formula, space group, functional, holes' distance to the next band at their edge [eV]
Mg3SeS2, P-3m1, "a calculation of effective masses (r2SCAN on HSE06's structure, without spin-orbit coupling)", 0.00